Calculated properties

heavily doped InAs (F-43m) with 3.12% substitution of As by Sn ([Sn] = 5.6×10²⁰ cm⁻³), neutral dopants in a periodic supercell, lattice constants fixed at the undoped r2SCAN+rVV10 values, without SOC by HSE06 on r2SCAN geometries (remark: not checked against measurements) -> mean energy of the Sn p level in the valence band (above the valence band edge) -0.72 eV, bottom of the Sn p level in the valence band (above the valence band edge) -0.72 eV, top of the Sn p level in the valence band (above the valence band edge) -0.72 eV, filling of the Sn p level in the valence band 100 %, share on Sn of the Sn p level in the valence band 25 %
La-doped HfO2/SiO2 on Si(001), O atom (bonded to 1 B at 1.35 Å and 1 Si at 1.67 Å with an angle of 136°; bonded to the added B; 0.3 Å into the Si from the Si/SiO2 interface at the channel's lower face) at a Si dangling bond (backed by two Si and one O) with B in place of the Si (charge 0; 1.0 Å into the Si from the Si/SiO2 interface at the channel's lower face) in a stack by r2SCAN ΔSCF on HSE06 geometries (remark: atoms' shifts narrowly missed their lab check; one small model of the interface; includes this model's interface dipole) -> core-level O 1s binding-energy shift (relative to the mean line inside the amorphous SiO2 on the channel's upper face without the defect) -0.80 eV